First-principles data

cubic boron nitride, Be-H pair (Be_B–H_i), charge 0, Cs symmetry, local vibrational mode: the highest of 2, mainly a stretch of N-H
functional: RPBE at r2SCAN's lattice
remark: rough, as the stretch pulls hard on its neighbours
harmonic vibrational wavenumber: 3068 1/cm

the reaction AlH(CH3)2* → AlH(CH3)* + CH3* on Al-terminated RuAl(100) precovered with 2.5 Me-amd per nm², 1.61 nm² cell, Me-amd: N,N'-dimethylacetamidinate
functional: RPBE//rev-vdW-DF2
remark: this method puts whole depositions too far uphill
reaction energy for separately adsorbed reactants and products: 0.07 eV

a-InGaZnO (In:Ga:Zn = 3:2:1), In atom (bonded to 5 O; 2.60 Å from the defect) at interstitial H (charge -1; as H on metal; nearest metals Zn at 1.7 Å, In at 1.8 Å, In at 2.6 Å, In at 3.3 Å and Ga at 3.7 Å)
functional: r2SCAN
remark: not checked against measurements; a learned potential made the glass; usually not the lowest form at this charge; without the cell's charged background, about 0.2 eV higher per unit of positive charge; with the core hole its sign may differ
In 1s XPS binding energy shift (initial-state approximation) referenced to the mean of all In sites in the defect-free film: -0.23 eV
change in the atom's initial-state In 1s binding energy on introducing the defect: -0.40 eV

(111)-oriented bixbyite Y2O3 with a hydroxylated surface (bridging OH: 3.1 nm⁻²), band of the bend of OH bonded to three Y (the lower in wavenumber of 2 such; 2 modes per cell) at the reacting site before the step O-H* + MoO2Cl2 → O-MoO2Cl* + HCl, 1.9 nm² supercell
functional: r2SCAN+rVV10
remark: not checked against measurements
infrared band strength per cell for out-of-plane polarisation: 2.2 km/mol

tetragonal GaAlSb2 (gallium aluminum antimonide) in P-4m2, No. 115, interstitial As (As_i), ordered alloy
functional: DD-RSH-CAM
remark: a lower state may be missing; a further charge may be stable; this method missed its lab check
highest thermodynamically stable charge state: 1 e
lowest stable charge state q: -1 e

substitutionally W-doped Zn2SnO4 (P4122) (12.5% of Zn sites, 3.1×10²¹ cm⁻³), neutral impurity under periodic boundary conditions, site surrounded by 6 O, site-symmetry group 2, cell held at the undoped r2SCAN lattice, without spin-orbit coupling
functional: LAK on r2SCAN geometries
remark: not checked against measurements
electron Fermi energy (EF − Ec) from the unperturbed host band structure at the same carrier concentration: 1.902 eV
rigid-band density of states at the Fermi level of the undoped host at the same electron concentration: 3.5e+21 per eV per cm³

a single Co adatom on Al(111) with Zn in a quarter of its top layer
functional: r2SCAN+rVV10
remark: this method missed its lab check on metal adatoms; a lower site may have been missed; the adatom is metastable, as it's lower once it enters or rearranges the surface; functionals disagree on its spin; the added element's arrangement is assumed
adatom adsorption energy, E_ads = E(slab+atom) − E(slab) − E(atom): -3.201 eV

surface reaction CH2CHCH2* ⟶ CH2CHCH* + H* over Si-terminated MnP-type RhSi (011) (b < a < c) bearing 10.1 Si per nm² of precoverage, 1.58 nm² surface supercell
functional: harmonic transition-state theory on rev-vdW-DF2
remark: this method missed its lab check on clean surfaces' barriers; the surface itself rearranges; an adsorbed state may be short-lived; the search may have missed a lower arrangement of the layer
log10(kf/s⁻¹) at 200 °C: -4.2
log10(kf/s⁻¹) at 300 °C: -1.1
log10(kf/s⁻¹) at 400 °C: 1.1